Computed values

Within HSE, Mg on B's site next to a vacancy of N in h-BN (P63/mmc) (at the measured lattice, charge +1, spin 1/2, about Cs symmetry, nucleus: B with 3 N at 1.42 to 1.44 Å, 1.42 Å from the atom with the most spin, mean of 2 alike) (remark: in a test radical the isotropic part was over 25% off the all-electron value) is found to have an isotropic ¹¹B hyperfine coupling constant of -11.3 MHz and an axial part b of the boron-11 hyperfine tensor (where A∥ = a + 2b) of 2.50 MHz.
Within PBEsol on HSE06 geometries, B_Si-Cl_C in 4H-carborundum (P63mc) (4H polytype, charge -1, spin 1/2, on the hexagonal site of C and the quasi-cubic site of Si, about C1 symmetry, nucleus: B with 3 C at 1.65 Å, part of the defect, 3.91 Å from the atom with the most spin) is found to have an isotropic ¹¹B hyperfine coupling constant of 1.69 MHz, an axial part b of the boron-11 hyperfine tensor (where A∥ = a + 2b) of 0.40 MHz, a nuclear quadrupole coupling constant of ¹¹B of 3.54 MHz and a spin-up minus spin-down electron count in the atom's Voronoi cell of 0.004 electrons.